First-principles data

Crystal  Space group  System  Functional  Remark  Result
trigonal Ga₇InSe₇S  P3m1, No. 156  under +2.25% shear between [11̄00] and [0001]  DFT (LDA)  -  direction-averaged hole mass m_h (harmonic mean) 0.244 mₑ
orthorhombic Mn₄Na₄PAs₃  Pmm2, No. 25  -  DFT (LDA)  doubtful: it includes the strain energy of another functional's geometry  ΔH_f -0.31 eV atom⁻¹
orthorhombic ZrHf₃O₈  Amm2, No. 38  -  DFT (r2SCAN)  -  density ρ 9.370 g/cm^3; average distance from each atom to its closest neighbor 2.062 Å
monoclinic Au₃NaS₂  C2/m, No. 12  -  DFT-PBE  -  ΔH_f -0.24 eV atom⁻¹
GaInSe₂  -  2D sheet  PBE+D3(BJ)  -  min. optical phonon freq. at Γ (imag. as negative) 43.39 cm-1
Ga3PAs2  Cc  +1.5% biaxial strain in the (010) plane  GFN1-xTB (tight binding)  -  V/N 23.9 Å³/atom
monoclinic HfSiC₂  Cm, No. 8  -  PET-OMAD-S (machine-learned potential)  -  ΔH_f -0.07 eV atom⁻¹
tetragonal Zr₂SnPbO₆  P4/mmm, No. 123  -  SevenNet-l3i5 (machine-learned potential)  -  bulk elastic modulus 153 GPa